Task: estimate the DFT (PBEsol) result for SrTiO₃ in the perovskite structure with 1 La and 1 Al substituting for Sr and Ti, respectively, per 4 f.u. (lowest arrangement found, (001) film at 0% biaxial strain, space group P1, pseudocubic axes a ≤ b) (remark: the same calculation in PBEsol on the r2SCAN+rVV10 structure missed its lab check; for one orientation of the dopants).
Answer: optical dielectric constant along the a axis 5.63, ion-clamped dielectric constant along b 5.73 and optical dielectric constant along the c axis 5.71

Q: What does PBEsol on r2SCAN+rVV10 geometries give for perovskite SrHfO3 with 2 Ta for Hf and 1 Sr vacancy in 8 formula units (lowest arrangement found, stress-free, space group P1, pseudocubic axes a ≤ b ≤ c) (remark: this method missed its lab check)?
A: The optical dielectric constant along the a axis is 4.54, the ion-clamped dielectric constant along b is 4.53 and the optical dielectric constant along the c axis is 4.59.

Q: What does DFT-LDA give for rutile-type TiO₂ (stress-free, space group P42/mnm, the ideal rutile cell's axes a ≤ b) (remark: the same calculation in PBEsol on the r2SCAN+rVV10 structure missed its lab check)?
A: The optical dielectric constant along the a axis is 7.44, the ion-clamped dielectric constant along b is 7.44 and the optical dielectric constant along the c axis is 8.87.

Q: What does DFT-LDA give for perovskite-type CaTiO₃ ((001) film at +2% biaxial strain, space group Pmn21, pseudocubic axes a ≤ b) (remark: the same calculation in PBEsol on the r2SCAN+rVV10 structure missed its lab check)?
A: The optical dielectric constant along the a axis is 5.99, the ion-clamped dielectric constant along b is 5.99 and the optical dielectric constant along the c axis is 6.21.